Simulation summary

* Ag3Cu3Ga2 (Pmmm): DFT-r2SCAN formation energy 0.04 eV per atom
* Cu2CdSiSe2Te2 (Fmm2): PET-OMAD-S (machine-learned potential) lowest optical phonon at the zone centre (negative if imaginary) 39.12 cm⁻¹
* Pt2Ni3Sn4 (P3m1): AM05 density of states within about 0.2 eV of the Fermi level 0.466 states/eV per atom
* Fe4Ir (I4/m): r2SCAN-L calculated band gap 0.00 eV
* awaruite (Ni3Fe): DFT-HSE06 formation energy -0.25 eV per atom
* PtN2O2 (R-3m): MACE-MPA-0+D3(BJ) (machine-learned potential) (remark: doubtful: it relaxed to a cell whose proportions differ from the given one's by over 8%) lowest optical phonon at the zone centre (negative if imaginary) 44.74 cm⁻¹
* Ru6Ga5P (Immm): DFT-HSE06 calculated band gap 0.00 eV
* BaPd2Ga (Pmmn): DFT-PBEsol elastic Debye temperature 191.5 K
* SiGeC2 (P3m1), 4 GPa: DFT-HSE06 change in volume -1.786 %
* carbon diselenide (P42/mnm), at 3 GPa, initial structure P41212: HSE06+D3 calculated band gap 1.93 eV
* Y2Zn2Pb (P4/mbm): DFT-HSE06 formation energy -0.51 eV per atom
* PtNi4 (I4/m), (001) biaxial strain, ε = +0.8%: PBEsol+SOC density of states within about 0.2 eV of the Fermi level 1.565 states/eV per atom, largest spin moment on one atom 0.614 μB, largest orbital moment on one atom, in size 0.103 μB
* TaNb2VO10 (Cm), at 8 GPa: PET-OMAD-S+D3(BJ) (machine-learned potential) volume 11.4 Å³ per atom
* Re4Fe2PtNi3 (P4mm): DFT-PBEsol density of states within about 0.2 eV of the Fermi level 1.023 states/eV per atom, spin polarisation near the Fermi level 8.53 %, largest spin moment on one atom 1.998 μB
* Eu3Pt2Al7 (R-3m): PBE+U formation energy -0.58 eV per atom
* Sc6Zn6SnPb2 (C2/m): SevenNet-l3i5 (machine-learned potential) lowest optical phonon at the zone centre (negative if imaginary) 26.90 cm⁻¹
* In2AlP2As (Cm): DFT-HSE06 calculated smallest direct gap 1.701 eV
* PtAuAg2 (R-3m): EAM (force field) shear modulus (Hill average) 41.77 GPa, Young's modulus (Hill average) 115.0 GPa, elastic constant C11 260.2 GPa, elastic constant C12 148.8 GPa, elastic constant C13 107.4 GPa, elastic constant C33 189.8 GPa
* Bi2RuFeO6 (P4/mmm): mBEEF density of states within about 0.2 eV of the Fermi level 0.234 states/eV per atom, spin polarisation near the Fermi level -72.83 %, largest spin moment on one atom 4.040 μB
* AlCo3Ag (R3m): DFT-PBEsol magnetic moment 0.77 μB per atom
* PdAuAg2Sn6 (P2), uniaxially strained by -1.6% along [100]: DFT (LDA) density of states within about 0.2 eV of the Fermi level 0.397 states/eV per atom
* FeMnPtAu5 (Pmm2): DFT-r2SCAN lattice constant a 3.708 Å, lattice constant b 4.190 Å, lattice constant c 8.476 Å, density 16.28 g/cm³, mean distance to the nearest neighbour 2.766 Å
* Ag2AuCu5 (Amm2), 10 GPa: DFT-r2SCAN lattice constant a 3.734 Å, lattice constant b 7.320 Å, lattice constant c 7.583 Å, density 11.70 g/cm³, mean distance to the nearest neighbour 2.590 Å, shortest distance from Cu to its first shell of neighbours 2.565 Å
* Au4CuSn4 (I-42m): DFT-HSE06 volume 22.1 Å³ per atom
* VMnAl2 (P4/mmm), (001) biaxial strain, ε = -3%: DFT-PBEsol orbital moment of the most magnetic element 0.019 μB, energy relative to the unstrained cell 10.94 meV/atom, mean in-plane stress, positive in tension -5.865 GPa
* HfLi4Zn (F-43m): DFT-HSE06 (remark: doubtful: it includes the strain energy of another functional's geometry) formation energy 0.26 eV per atom
* C22H24S2 (P-1), at 1 GPa: rVV10 calculated band gap 2.43 eV
* CoPtNi2Ag4 (I4mm): DFT-HSE06 (remark: doubtful) lowest optical phonon at the zone centre (negative if imaginary) 76.04 cm⁻¹
* K2HgCl4 (C2/m): DFT-PBEsol electron effective mass 0.45 electron masses
* SnGeSSe (P21/m), (001) biaxial strain, ε = +2%: r2SCAN+rVV10 volume 25.0 Å³ per atom
* Hf4InAl (Cmmm): PET-MAD-S 1.6 (machine-learned potential) bulk modulus 108 GPa
* Ta4FeP (P4/mcc), (001) biaxial strain, ε = +2.4%: SevenNet-l3i5 (machine-learned potential) energy relative to the unstrained cell 10.50 meV/atom, mean in-plane stress, positive in tension 4.606 GPa